- Hf3Ge2 in P4/mbm, neutral native hafnium interstitial, 40-atom host supercell, Ge-rich regime: PBEsol ΔEf 5.9 eV
- Mg2CdZnO4 in P4/mmm, neutral missing oxygen atom (next to 2 Cd and 4 Mg), relative to the pure elements, supercell of 32 atoms: r2SCAN+rVV10 ΔEf 4.6 eV
- TiNbC2 in R-3m, neutral titanium-on-niobium antisite, relative to the pure elements, supercell of 28 atoms: PBEsol ΔEf -0.6 eV
- Ti5CN4 in C2/m, neutral missing titanium atom (next to 6 N), relative to the pure elements, supercell of 30 atoms: PET-OMAD-S (machine-learned potential) ΔEf 4.0 eV
- TiMo3S4Se4 in Pmm2, neutral missing molybdenum atom (site 1 of 3), relative to the pure elements, supercell of 24 atoms: r2SCAN+rVV10 ΔEf 2.9 eV
- SnSi3Ge4 in R3m, neutral missing germanium atom (site 2 of 4), relative to the pure elements, supercell of 32 atoms: MACE-MPA-0 (machine-learned potential) ΔEf 2.6 eV
- Hf3ZrC4 in Pmmm, neutral missing hafnium atom (site 1 of 2), relative to the pure elements, supercell of 32 atoms: r2SCAN ΔEf 9.5 eV
- CsRbOs4O12 in I-4m2, neutral missing osmium atom, relative to the pure elements, supercell of 36 atoms: PBEsol (remark: doubtful) ΔEf 3.8 eV
- TiReGe in P31m, neutral germanium-on-titanium antisite, relative to the pure elements, supercell of 27 atoms: PET-MAD-S 1.6 (machine-learned potential) ΔEf 3.3 eV
- Ba4Ti2PtO10 in Cmce, neutral missing titanium atom, relative to the pure elements, supercell of 34 atoms: PBE ΔEf 12.3 eV
- TiRu2NbO8 in Cmm2, neutral niobium-on-ruthenium antisite (site 1 of 2), relative to the pure elements, supercell of 24 atoms: PET-OMat-S (machine-learned potential) ΔEf -4.6 eV
- FeBr3 in R-3, neutral missing iron atom, in-plane strain: -2.4% biaxial, plane: (0001), cell size: 32 atoms, μ_Fe at the Fe-rich limit: r2SCAN+rVV10 (remark: doubtful: it includes the strain energy of another functional's geometry) ΔEf 5.1 eV
- Ga4TeSe2S in P3m1, neutral native sulfur interstitial, relative to the pure elements, supercell of 32 atoms: PBEsol+D3(BJ) (remark: doubtful: it includes the strain energy of another functional's geometry) ΔEf 0.1 eV
- TaNbO5 in Pm, neutral O vacancy (next to 1 Nb and 2 Ta), 28-atom cell, from the pure elements: PBEsol ΔEf 5.8 eV
- Ga2SeS, neutral gallium-on-selenium antisite in a sheet, relative to the pure elements, supercell of 32 atoms: LDA (remark: doubtful: it includes the strain energy of another functional's geometry) ΔEf 3.1 eV
- ferroelectric LiTaO3 in R3c, neutral O interstitial, 40-atom cell, from the pure elements: optB88-vdW (remark: doubtful: it includes the strain energy of another functional's geometry) ΔEf 1.3 eV